* Fe2Pt2Ni3 in C2/m: r²SCAN calculated E_g 0.0 eV
* Ti2Cu3 in I4/mmm: GGA-PBEsol calculated E_g 0.0 eV
* Hf3ZrBi2As2 in P3m1: HSE calculated E_g 0.0 eV
* trigonal Hg2ZnTe3 in #156: HSE12s calculated E_g 0.5 eV
* tetragonal ScAuAg(100) in #129, 8.8 Å slab: HSE calculated E_g 0.0 eV
* tetragonal AgCd2AlO4(100) in #121, 12.6 Å slab: GGA-PBEsol (remark: doubtful: the gap is so narrow that the bands may be crossed or inverted) calculated E_g 0.1 eV
* orthorhombic Co3Si(100) in #59, 4.0 Å slab: PBEsol+SOC calculated E_g 0.0 eV [experiment: bulk Co3Si (phase not stated): band gap 0 eV (metallic, no gap)]
* monoclinic Sr2Pt2Al3(001) in #12, 19.4 Å slab: HISS calculated E_g 0.0 eV
* tetragonal MgZr3Ti2(110) in #123, 4.3 Å slab: r²SCAN calculated E_g 0.0 eV
* hexagonal Sr2PdCuAs2(11-20) in #187, 8.4 Å slab: HSEsol calculated E_g 0.0 eV
* orthorhombic AuCu2Zn in #25: HSE calculated E_g 0.0 eV
* ScAg8Zn2, film, in (110) orientation,, film thickness ~8 Å, plane indexed on the ordered lattice, Cu replacing the outermost Ag atoms: r²SCAN calculated E_g 0.0 eV
* tetragonal MgPd5Al4(110) in #123, 4.3 Å slab: rev-vdW-DF2 calculated E_g 0.0 eV
* Cs2MgZnAg2S4 in C222: optB88-vdW calculated E_g 2.2 eV
* monoclinic PbGe3STe2Se in #8: r²SCAN calculated E_g 0.7 eV
* MgPtPdAl in F-43m, (110) surface, 4.4 Å film: mBEEF calculated E_g 0.0 eV
* tetragonal Ti3Nb2C2N3(110) in #139, 8.6 Å slab: r²SCAN calculated E_g 0.0 eV
* triclinic WCo in #2: PBEsol+DMFT calculated E_g 0.0 eV
* tetragonal trinickel silicide (Ni3Si) in #139: HSE03 calculated E_g 0.0 eV [experiment: Ni3Si (Pm-3m): band gap 0 eV (metallic, no gap)]
* Ca2Cu3O5 in Cmmm, (100) surface, 7.7 Å film: v2-sregTM calculated E_g 0.0 eV
* tetragonal PdCo2Ge2(100) in #127, 13.6 Å slab: r²SCAN (remark: doubtful) calculated E_g 0.0 eV
* pyrite-type iron ditelluride in #205: PBEsol+DMFT calculated E_g 0.0 eV [experiment: FeTe2 (marcasite, Pnnm): band gap 0.92 eV (polycrystal, thermal gap, from data above 600 K)]
* tetragonal gallium orthoniobate (GaNbO4) in #109, (110) surface plane, 7.0 Å slab: HSEsol calculated E_g 4.5 eV
* SbS2 in C2/m, sheet, 4 layers: r2SCAN+D4 calculated E_g 1.3 eV
* rock-salt magnesium telluride: HISS calculated E_g 1.4 eV [experiment: MgTe (phase not stated): band gap 3.49 eV]
* trigonal NaFeO6I(11-20) in #149, 10.0 Å slab: GGA-PBEsol calculated E_g 0.2 eV
* trigonal LaYCu2Si2(11-20) in #164, 8.3 Å slab: HSE calculated E_g 0.0 eV
* orthorhombic Pd6Au5Al(001) in #71, 18.7 Å slab: GGA-PBEsol calculated E_g 0.0 eV
* tetragonal Li4UO5(110) in #87, 9.5 Å slab: r2SCAN+SOC calculated E_g 2.1 eV
* rhombohedral Zr3O2(10-11) in #167, 9.2 Å slab: MS-PBEl calculated E_g 0.0 eV
* PdAu6In2 in C2/m, (010) surface, 8.2 Å film: HSE calculated E_g 0.0 eV
* HgBiAs in P3m1: HISS+SOC calculated E_g 0.0 eV